Simulation summary

transition-state theory on rev-vdW-DF2//r2SCAN+rVV10 predicts that the reaction Ru(tmm)(CO)3 → Ru(tmm)(CO)2* + CO (Ru(tmm)(CO)3 = tricarbonyl(trimethylenemethane)ruthenium) on amorphous SiO$_2$ with a methylated surface, used as a model of SiOCH, having 2.8 Si-CH$_3$ and 1.4 OH per square nanometer (surface cell area 1.45 nm², p = 10 Pa) (remark: this method missed its lab check on sticking probabilities; one patch of a glass that a learned potential made; the slab may have a lower form; with estimated vibrations) has a log10 of the net turnover frequency in s⁻¹ at 150 °C, neglecting competing reactions of -15.7, a log10 of the net turnover frequency in s⁻¹ at 250 °C, neglecting competing reactions of -12.8, a log10 of the net turnover frequency in s⁻¹ at 350 °C, neglecting competing reactions of -10.9 and a log10 of the net turnover frequency in s⁻¹ at 450 °C, neglecting competing reactions of -9.4.